rev-vdW-DF2 run on pristine RuAl(110), ordered monolayer of the phosphonic acid C18H39O3P (R-PO(OH)2 → RPO3H* + ½ H2, R = octadecyl), 3.99 molecules per nm², 1 per cell (remark: r2SCAN+rVV10's magnetism here may be an artefact) finished: gauche defect count of the molecular tails = 0 per cell, mean number of adsorbate–substrate bonds = 2 per molecule, adsorbate–substrate bond distance r(O–Al) = 1.91 angstrom, adsorbate–substrate bond distance r(O–Ru) = 2.18 angstrom
rev-vdW-DF2 run on pristine (111) facet of Pt, ordered monolayer of the phosphonic acid C10H6F17O3P (R-PO(OH)2 → RPO3* + H2, R = 1H,1H,2H,2H-perfluorodecyl), 2.5 molecules per nm², 1 per cell finished: gauche defect count of the molecular tails = 0 per cell, mean number of adsorbate–substrate bonds = 3 per molecule, average O(molecule)–Pt(surface) bond distance = 2.08 angstrom